crystal	case	theory	remark	dissociation energy at 0 K [eV]
gas-phase dissociation Sn(OMe)2 → Sn(OMe) + OCH3	-	r²SCAN-D4//ωB97X-D3(BJ)	not checked against measurements	3.36
gas-phase dissociation SiF2(OMe) → SiF(OMe) + F	-	r²SCAN-D4//ωB97X-D3(BJ)	not checked against measurements	4.75
the gas-phase dissociation SiH2Me → SiHMe + H	-	ωB97M-V//ωB97X-D3(BJ)	not checked against measurements	2.75
loss of NCO from In(NCO)2 to give In(NCO) in the gas phase	-	r²SCAN-D4//ωB97X-D3(BJ)	not checked against measurements	1.82
gas-phase dissociation C4F10 → n-C3F7 + CF3	parent molecule: decafluorobutane	PBE0-D3(BJ)//ωB97X-D3(BJ)	not checked against measurements	3.58
gas-phase dissociation TiCl4(PMe3) → TiCl4 + PMe3	-	PBE0-D3(BJ)//ωB97X-D3(BJ)	not checked against measurements	0.95
the gas-phase dissociation NHBr2 → NBr2 + H	-	r²SCAN-D4//ωB97X-D3(BJ)	not checked against measurements	3.20
the gas-phase dissociation WCl5(AsH3) → WCl5 + AsH3	-	r²SCAN-D4//ωB97X-D3(BJ)	not checked against measurements	0.45
gas-phase dissociation WOCl4(OMe2) → WOCl3(OMe2) + Cl	-	ωB97M-V//ωB97X-D3(BJ)	not checked against measurements	2.45
the gas-phase dissociation SiH2F(NsBu2) → SiH2F + NsBu2	-	B2GP-PLYP-D3(BJ)//ωB97X-D3(BJ)	not checked against measurements	4.15
unimolecular decomposition of V(O)H3(g) to VH3(g) and O(g)	-	CCSD(T)//ωB97X-D3(BJ)	not checked against measurements; some of this molecule's thresholds have a large triples correction	6.64
gas-phase dissociation C3H8 → nPr + H	parent molecule: propane	r²SCAN-D4//ωB97X-D3(BJ)	not checked against measurements	4.06
loss of OH from TaO(OH)2 to give TaO(OH) in the gas phase	-	B2GP-PLYP-D3(BJ)//ωB97X-D3(BJ)	not checked against measurements	5.61
gas-phase dissociation Ir(cod) → Ir + cod	cod: 1,5-cyclooctadiene	ωB97M-V//ωB97X-D3(BJ)	not checked against measurements; far from the other functionals; includes a large, rough spin-orbit shift	2.99
loss of AsH3 from NiCl2(AsH3) to give NiCl2 in the gas phase	-	CCSD(T)//ωB97X-D3(BJ)	not checked against measurements	0.63
gas-phase reaction Mn(allyl) → Mn + allyl	-	ωB97M-V//ωB97X-D3(BJ)	not checked against measurements	0.86